{"formula": "Pd3Bi2S2", "sg": "C2/m", "case": "r2SCAN structure, axes c < b < a", "xc": "r²SCAN with spin–orbit coupling + Boltzmann transport with a constant relaxation time", "remark": "the same calculation in r2SCAN missed its lab check on Hall coefficients for a constant mean free path; so anisotropic that a polycrystal's value can lie far from the mean", "ordinary R_H at 295 K (low-field limit, directional average, negative if electron-like) [×10⁻¹⁰ m³/C]": 0.945}
{"formula": "the aqueous cleavage of the Hf-N bond of Hf(NH2)3-NHHf(NH2)3 (a cluster model of a nitrogen-rich nitride of Hf) by F⁻", "case": "3 further explicit waters, etchant at 1 mol/L, an alternative to the lowest path found, a path on which the metal first binds the new group", "xc": "LC-ωPBE-D3(BJ)/SMD//B3LYP-D4", "remark": "this method missed its lab check; the metal has fewer neighbors than in many solids, so may react far more easily than its film; the metal may hold too few waters; ωB97M-V's barriers on metals are below measured ones; forms with a further bridge, which can be much lower, were left out", "Gibbs energy of activation at 25 °C taken as the largest increase from the reactants or any preceding minimum [kJ mol⁻¹]": 31.9}
{"formula": "freestanding polar orthorhombic (Pmn2_1) HfO2 (011) slab with 5 cation layers", "case": "Miller indices based on a 3.4 × 5.1 × 3.8 Å unit cell, F⁻ adsorption on the positive face and F-for-O substitution on the negative face, 1 of each per 43 Å² surface cell", "xc": "r²SCAN+rVV10", "remark": "not checked against measurements; it may have no barrier to the lower form; only metastable", "mid-film polar off-centering as a proportion of bulk, measured along the bulk off-centering direction [%]": 86, "in-plane polar displacement of cations relative to anions at the film centre (magnitude) [Å]": 0.168, "cation off-centring towards the positive face, measured relative to the anions at the film centre [Å]": 0.213}
{"formula": "H-terminated Si(100)-(2×1), one H per surface dimer atom", "case": "reaction Si-H* + Hf(NMe2)4 → Si-NMe2* + HfH(NMe2)3 (Hf(NMe2)4 = tetrakis(dimethylamido)hafnium) at a full inhibitor layer of butylphosphonic acid (bound by BuPO3H2 + H* → PC4H10O3* + H2; 5.1 per nm²), less one molecule per cell,, A = 1.18 nm², P = 10 Pa", "xc": "transition-state theory on r²SCAN+rVV10", "remark": "not checked against measurements; a structure isn't fully relaxed; a surface atom is drawn up, over an unknown barrier; from a constrained structure, not a true saddle; other bonds change too; the final products' energy is unknown; with estimated vibrations", "lg(r_net / s⁻¹) per site, competing pathways excluded, T = 150 °C": -52.4, "lg(r_net / s⁻¹) per site, competing pathways excluded, T = 250 °C": -43.6, "lg(r_net / s⁻¹) per site, competing pathways excluded, T = 350 °C": -37.5}